1. hexagonal SrTa4O11 (P6322): r²SCAN+rVV10 magnetic moment per atom 0.0 μ_B/atom
2. Ba2AsBr (R-3m): r²SCAN magnetic moment per atom 0.0 μ_B/atom
3. orthorhombic Ca7Ge3P2 (Cmmm): r²SCAN magnetic moment per atom 0.0 μ_B/atom
4. βII-lithium iron orthosilicate: r²SCAN+U magnetic moment per atom 0.0 μ_B/atom
5. tetragonal IrTaO4 (I41md): r²SCAN magnetic moment per atom 0.0 μ_B/atom
6. rhombohedral Ca3ZnO4 (R-3c): r²SCAN magnetic moment per atom 0.0 μ_B/atom
7. tetragonal YAu8Al4 (I4/mmm): r²SCAN magnetic moment per atom 0.0 μ_B/atom
8. rhombohedral Li6UPd12 (R-3): r²SCAN (remark: the magnetic order is undecided) magnetic moment per atom 0.0 μ_B/atom
9. Pd6Ag2P (Fm-3m): r²SCAN magnetic moment per atom 0.0 μ_B/atom
10. orthorhombic LaMnN2 (Pmmn): r²SCAN magnetic moment per atom 0.0 μ_B/atom
11. rhombohedral Y3Mg2CrS8 (R-3m): r²SCAN magnetic moment per atom 0.0 μ_B/atom
12. Heusler YPd2In: r²SCAN magnetic moment per atom 0.0 μ_B/atom